PZT 50/50 (space group R3m), Zn<sub>i</sub>; r2SCAN with HSE06 band edges + a polaron self-interaction correction (remark: a lower state may be missing; a charge may not be stable); zero-phonon line for hole capture in charge state +1 3.33 eV; reorganisation energy λ for hole capture by a centre of charge +1 0.78 eV; average phonon energy for hole capture in charge state +1 76 meV; classical barrier ΔE<sub>b</sub> for non-radiative hole capture in the +1 charge state 2.10 eV; FWHM at room temperature of the luminescence from hole capture by a centre of charge +1 0.60 eV
diamond cubic silicon, Ag<sub>Si</sub>; hybrid DFT (HSE06); zero-phonon line for hole capture in charge state -1 0.75 eV
Al7BN8 (space group Cm), Ru on B's site, an ordered alloy; hybrid DFT (HSE06); zero-phonon line for hole capture in charge state -1 2.80 eV; reorganisation energy λ for hole capture by a centre of charge -1 0.74 eV; average phonon energy for hole capture in charge state -1 78 meV; S (Huang–Rhys, lower bound) for h⁺ capture at q = -1 9.6; classical barrier ΔE<sub>b</sub> for non-radiative hole capture in the -1 charge state 1.43 eV; peak emission energy E<sub>em</sub> for hole capture at charge -1 (if radiative) 2.06 eV
zircon (ZrSiO<sub>4</sub>), Ir<sub>Zr</sub>; r2SCAN with HSE06 band edges; ZPL of the conduction-band-to-defect transition (initial charge state 0) 3.74 eV; lattice reorganization energy λ (e⁻ capture, initial q = 0) 0.76 eV; avg. phonon energy (e⁻ capture at q = 0) 95 meV; lower limit of the Huang-Rhys parameter for electron capture at q = 0 8.0; classical electron capture barrier ΔE<sub>b</sub> (initial charge 0) 2.91 eV; luminescence band width at room temperature for capture of an electron by the defect with charge 0 0.65 eV
GeSi<sub>3</sub> (space group P-4m2), Sr<sub>Ge</sub>, an ordered alloy; hybrid DFT (HSE06) (remark: this method missed its lab check on levels); zero-phonon line for hole capture in charge state -1 0.50 eV; reorganisation energy λ for hole capture by a centre of charge -1 0.08 eV; peak emission energy E<sub>em</sub> for hole capture at charge -1 (if radiative) 0.42 eV; FWHM at room temperature of the luminescence from hole capture by a centre of charge -1 0.15 eV
cubic aluminum arsenide, Fe<sub>Al</sub>; DD-RSH-CAM (remark: this method missed its lab check on levels); ZPL of the conduction-band-to-defect transition (initial charge state 0) 1.35 eV; lattice reorganization energy λ (e⁻ capture, initial q = 0) 0.14 eV; avg. phonon energy (e⁻ capture at q = 0) 44 meV; lower limit of the Huang-Rhys parameter for electron capture at q = 0 3.2; classical electron capture barrier ΔE<sub>b</sub> (initial charge 0) 2.57 eV; E<sub>em</sub> (radiative e⁻ capture, initial charge 0) 1.21 eV
cubic boron phosphide, Sb<sub>B</sub>; DD-RSH-CAM; zero-phonon line for hole capture in charge state +1 1.07 eV; reorganisation energy λ for hole capture by a centre of charge +1 0.06 eV; peak emission energy E<sub>em</sub> for hole capture at charge +1 (if radiative) 1.01 eV; FWHM at room temperature of the luminescence from hole capture by a centre of charge +1 0.13 eV
rutile SnO2 (space group P42/mnm), Rh on Sn's site; r2SCAN with HSE06 band edges; ZPL of the conduction-band-to-defect transition (initial charge state +1) 1.43 eV; lattice reorganization energy λ (e⁻ capture, initial q = +1) 0.55 eV; avg. phonon energy (e⁻ capture at q = +1) 76 meV; lower limit of the Huang-Rhys parameter for electron capture at q = +1 7.2; classical electron capture barrier ΔE<sub>b</sub> (initial charge +1) 0.36 eV; luminescence band width at room temperature for capture of an electron by the defect with charge +1 0.50 eV
ScAl7N8 (space group Cm), Hf on Al's site, an ordered alloy, on the 2a site with 4 N neighbours at a mean 1.91 Å; hybrid DFT (HSE06) (remark: a lower state may be missing; this method missed its lab check on levels); zero-phonon line for hole capture in charge state 0 4.71 eV; reorganisation energy λ for hole capture by a centre of charge 0 0.92 eV; average phonon energy for hole capture in charge state 0 71 meV; S (Huang–Rhys, lower bound) for h⁺ capture at q = 0 13.0; classical barrier ΔE<sub>b</sub> for non-radiative hole capture in the 0 charge state 3.91 eV; peak emission energy E<sub>em</sub> for hole capture at charge 0 (if radiative) 3.79 eV
beta-silicon nitride, Zr<sub>Si</sub>; DD-RSH-CAM; zero-phonon line for hole capture in charge state -1 5.16 eV; reorganisation energy λ for hole capture by a centre of charge -1 0.87 eV; average phonon energy for hole capture in charge state -1 96 meV; S (Huang–Rhys, lower bound) for h⁺ capture at q = -1 9.0; classical barrier ΔE<sub>b</sub> for non-radiative hole capture in the -1 charge state 5.31 eV; peak emission energy E<sub>em</sub> for hole capture at charge -1 (if radiative) 4.29 eV
alpha-Al2O3 (space group R-3c), interstitial Ti; DD-RSH-CAM (remark: a lower state may be missing; the guest may have taken a host atom's site; this method missed its lab check on levels); ZPL of the conduction-band-to-defect transition (initial charge state +4) 6.30 eV; lattice reorganization energy λ (e⁻ capture, initial q = +4) 1.48 eV; avg. phonon energy (e⁻ capture at q = +4) 95 meV; lower limit of the Huang-Rhys parameter for electron capture at q = +4 15.6; classical electron capture barrier ΔE<sub>b</sub> (initial charge +4) 3.92 eV; E<sub>em</sub> (radiative e⁻ capture, initial charge +4) 4.82 eV
tetragonal zirconium dioxide, Cu<sub>i</sub>; DD-RSH-CAM (remark: a lower state may be missing; this method missed its lab check on levels); zero-phonon line for hole capture in charge state +1 3.71 eV; reorganisation energy λ for hole capture by a centre of charge +1 1.47 eV; average phonon energy for hole capture in charge state +1 54 meV; S (Huang–Rhys, lower bound) for h⁺ capture at q = +1 27.1; classical barrier ΔE<sub>b</sub> for non-radiative hole capture in the +1 charge state 0.85 eV; peak emission energy E<sub>em</sub> for hole capture at charge +1 (if radiative) 2.24 eV
rutile titanium dioxide, Pt<sub>Ti</sub>; r2SCAN with HSE06 band edges (remark: a charge may not be stable); ZPL of the conduction-band-to-defect transition (initial charge state +1) 2.59 eV; lattice reorganization energy λ (e⁻ capture, initial q = +1) 0.50 eV; avg. phonon energy (e⁻ capture at q = +1) 82 meV; lower limit of the Huang-Rhys parameter for electron capture at q = +1 6.1; classical electron capture barrier ΔE<sub>b</sub> (initial charge +1) 2.17 eV; luminescence band width at room temperature for capture of an electron by the defect with charge +1 0.50 eV
rhombohedral YOF (space group R-3m), B on F's site; r2SCAN with HSE06 band edges; zero-phonon line for hole capture in charge state +2 3.71 eV; reorganisation energy λ for hole capture by a centre of charge +2 2.09 eV; average phonon energy for hole capture in charge state +2 67 meV; classical barrier ΔE<sub>b</sub> for non-radiative hole capture in the +2 charge state 0.31 eV; FWHM at room temperature of the luminescence from hole capture by a centre of charge +2 0.95 eV
cubic boron arsenide (space group F-43m), Ta<sub>i</sub>; DD-RSH-CAM (remark: a lower state may be missing; this method missed its lab check on levels); zero-phonon line for hole capture in charge state 0 0.97 eV; reorganisation energy λ for hole capture by a centre of charge 0 0.06 eV; peak emission energy E<sub>em</sub> for hole capture at charge 0 (if radiative) 0.90 eV; FWHM at room temperature of the luminescence from hole capture by a centre of charge 0 0.13 eV
rock-salt magnesium oxide, Nb<sub>Mg</sub>; DD-RSH-CAM; ZPL of the conduction-band-to-defect transition (initial charge state +3) 4.73 eV; lattice reorganization energy λ (e⁻ capture, initial q = +3) 1.43 eV; avg. phonon energy (e⁻ capture at q = +3) 89 meV; lower limit of the Huang-Rhys parameter for electron capture at q = +3 16.1; classical electron capture barrier ΔE<sub>b</sub> (initial charge +3) 1.90 eV; E<sub>em</sub> (radiative e⁻ capture, initial charge +3) 3.30 eV
diamond-cubic Ge (space group Fd-3m), S on Ge's site; hybrid DFT (HSE06) (remark: an unsure finite-size correction; this method missed its lab check on levels); zero-phonon line for hole capture in charge state 0 0.51 eV; reorganisation energy λ for hole capture by a centre of charge 0 0.11 eV; average phonon energy for hole capture in charge state 0 24 meV; S (Huang–Rhys, lower bound) for h⁺ capture at q = 0 4.3; classical barrier ΔE<sub>b</sub> for non-radiative hole capture in the 0 charge state 0.38 eV; peak emission energy E<sub>em</sub> for hole capture at charge 0 (if radiative) 0.40 eV
ferroelectric orthorhombic hafnia, Ru<sub>Hf</sub>; r2SCAN with HSE06 band edges; ZPL of the conduction-band-to-defect transition (initial charge state 0) 3.28 eV; lattice reorganization energy λ (e⁻ capture, initial q = 0) 0.90 eV; avg. phonon energy (e⁻ capture at q = 0) 66 meV; lower limit of the Huang-Rhys parameter for electron capture at q = 0 13.5; classical electron capture barrier ΔE<sub>b</sub> (initial charge 0) 1.59 eV; luminescence band width at room temperature for capture of an electron by the defect with charge 0 0.62 eV
zinc-blende cadmium sulphide, Ru<sub>Cd</sub>; hybrid DFT (HSE06); ZPL of the conduction-band-to-defect transition (initial charge state +2) 1.38 eV; lattice reorganization energy λ (e⁻ capture, initial q = +2) 0.49 eV; avg. phonon energy (e⁻ capture at q = +2) 31 meV; lower limit of the Huang-Rhys parameter for electron capture at q = +2 15.5; classical electron capture barrier ΔE<sub>b</sub> (initial charge +2) 0.41 eV; E<sub>em</sub> (radiative e⁻ capture, initial charge +2) 0.89 eV
tetragonal perovskite BTO, W<sub>Ti</sub>; DD-RSH-CAM (remark: the perfect host is probably unstable at 0 K); zero-phonon line for hole capture in charge state +1 3.24 eV; reorganisation energy λ for hole capture by a centre of charge +1 1.12 eV; average phonon energy for hole capture in charge state +1 79 meV; S (Huang–Rhys, lower bound) for h⁺ capture at q = +1 14.1; classical barrier ΔE<sub>b</sub> for non-radiative hole capture in the +1 charge state 1.00 eV; peak emission energy E<sub>em</sub> for hole capture at charge +1 (if radiative) 2.12 eV
cubic STO, Mo<sub>Ti</sub>; DD-RSH-CAM; zero-phonon line for hole capture in charge state +1 2.78 eV; reorganisation energy λ for hole capture by a centre of charge +1 1.13 eV; average phonon energy for hole capture in charge state +1 87 meV; S (Huang–Rhys, lower bound) for h⁺ capture at q = +1 13.0; classical barrier ΔE<sub>b</sub> for non-radiative hole capture in the +1 charge state 0.61 eV; peak emission energy E<sub>em</sub> for hole capture at charge +1 (if radiative) 1.66 eV
YAl<sub>3</sub>N<sub>4</sub> (space group Cm), Ta<sub>Y</sub>, an ordered alloy; hybrid DFT (HSE06); zero-phonon line for hole capture in charge state +1 2.90 eV; reorganisation energy λ for hole capture by a centre of charge +1 0.90 eV; average phonon energy for hole capture in charge state +1 70 meV; S (Huang–Rhys, lower bound) for h⁺ capture at q = +1 12.9; classical barrier ΔE<sub>b</sub> for non-radiative hole capture in the +1 charge state 1.11 eV; peak emission energy E<sub>em</sub> for hole capture at charge +1 (if radiative) 2.00 eV
disilicon dinitride oxide (space group Cmc2<sub>1</sub>), Er<sub>Si</sub>; DD-RSH-CAM (remark: this method missed its lab check on levels); ZPL of the conduction-band-to-defect transition (initial charge state 0) 6.01 eV; lattice reorganization energy λ (e⁻ capture, initial q = 0) 1.47 eV; avg. phonon energy (e⁻ capture at q = 0) 81 meV; classical electron capture barrier ΔE<sub>b</sub> (initial charge 0) 3.49 eV; E<sub>em</sub> (radiative e⁻ capture, initial charge 0) 4.54 eV; luminescence band width at room temperature for capture of an electron by the defect with charge 0 0.85 eV
AlSb (space group F-43m), Ta on Al's site; DD-RSH-CAM; ZPL of the conduction-band-to-defect transition (initial charge state +1) 1.47 eV; lattice reorganization energy λ (e⁻ capture, initial q = +1) 0.09 eV; E<sub>em</sub> (radiative e⁻ capture, initial charge +1) 1.38 eV; luminescence band width at room temperature for capture of an electron by the defect with charge +1 0.16 eV
zinc-blende GeSi, W<sub>i</sub>; DD-RSH-CAM (remark: a lower state may be missing; this method missed its lab check on levels); ZPL of the conduction-band-to-defect transition (initial charge state +1) 0.74 eV; lattice reorganization energy λ (e⁻ capture, initial q = +1) 0.09 eV; avg. phonon energy (e⁻ capture at q = +1) 31 meV; lower limit of the Huang-Rhys parameter for electron capture at q = +1 3.0; classical electron capture barrier ΔE<sub>b</sub> (initial charge +1) 1.15 eV; E<sub>em</sub> (radiative e⁻ capture, initial charge +1) 0.65 eV
ferroelectric lithium niobate (space group R3c), Ni<sub>Li</sub>; DD-RSH-CAM (remark: this method missed its lab check on levels); ZPL of the conduction-band-to-defect transition (initial charge state +2) 4.69 eV; lattice reorganization energy λ (e⁻ capture, initial q = +2) 1.08 eV; avg. phonon energy (e⁻ capture at q = +2) 79 meV; lower limit of the Huang-Rhys parameter for electron capture at q = +2 13.7; classical electron capture barrier ΔE<sub>b</sub> (initial charge +2) 3.02 eV; E<sub>em</sub> (radiative e⁻ capture, initial charge +2) 3.61 eV
ZB gallium arsenide, Zr<sub>Ga</sub>; hybrid DFT (HSE06) (remark: this method missed its lab check on levels); zero-phonon line for hole capture in charge state 0 1.05 eV; reorganisation energy λ for hole capture by a centre of charge 0 0.10 eV; peak emission energy E<sub>em</sub> for hole capture at charge 0 (if radiative) 0.94 eV; FWHM at room temperature of the luminescence from hole capture by a centre of charge 0 0.17 eV
3R-MoS2 (space group R3m), C on Mo's site; hybrid DFT (HSE06); ZPL of the conduction-band-to-defect transition (initial charge state 0) 0.94 eV; lattice reorganization energy λ (e⁻ capture, initial q = 0) 0.10 eV; E<sub>em</sub> (radiative e⁻ capture, initial charge 0) 0.84 eV; luminescence band width at room temperature for capture of an electron by the defect with charge 0 0.18 eV
rhombohedral aluminium fluoride, Y<sub>Al</sub>; DD-RSH-CAM; ZPL of the conduction-band-to-defect transition (initial charge state +1) 12.14 eV; lattice reorganization energy λ (e⁻ capture, initial q = +1) 2.72 eV; avg. phonon energy (e⁻ capture at q = +1) 57 meV; lower limit of the Huang-Rhys parameter for electron capture at q = +1 48.0; classical electron capture barrier ΔE<sub>b</sub> (initial charge +1) 8.16 eV; E<sub>em</sub> (radiative e⁻ capture, initial charge +1) 9.42 eV
2H-tungsten diselenide, As<sub>W</sub>; hybrid DFT (HSE06) (remark: this method missed its lab check on levels); ZPL of the conduction-band-to-defect transition (initial charge state 0) 0.95 eV; lattice reorganization energy λ (e⁻ capture, initial q = 0) 0.03 eV; E<sub>em</sub> (radiative e⁻ capture, initial charge 0) 0.93 eV; luminescence band width at room temperature for capture of an electron by the defect with charge 0 0.09 eV
beta-silicon carbide, Zn<sub>C</sub>; r2SCAN with HSE06 band edges; ZPL of the conduction-band-to-defect transition (initial charge state +2) 1.22 eV; lattice reorganization energy λ (e⁻ capture, initial q = +2) 0.38 eV; avg. phonon energy (e⁻ capture at q = +2) 71 meV; lower limit of the Huang-Rhys parameter for electron capture at q = +2 5.4; classical electron capture barrier ΔE<sub>b</sub> (initial charge +2) 0.45 eV; luminescence band width at room temperature for capture of an electron by the defect with charge +2 0.42 eV
α-quartz silica, Ge<sub>Si</sub>; r2SCAN with HSE06 band edges (remark: an unsure finite-size correction); zero-phonon line for hole capture in charge state -2 6.22 eV; reorganisation energy λ for hole capture by a centre of charge -2 2.59 eV; average phonon energy for hole capture in charge state -2 53 meV; classical barrier ΔE<sub>b</sub> for non-radiative hole capture in the -2 charge state 1.27 eV; FWHM at room temperature of the luminescence from hole capture by a centre of charge -2 0.99 eV